Calculated properties

According to hybrid DFT (HSE06), Ru<sub>4</sub>Si<sub>3</sub>Ge [R3] (uniaxial [1-100] strain of +2.4%) has a computed bandgap of 0.6 eV.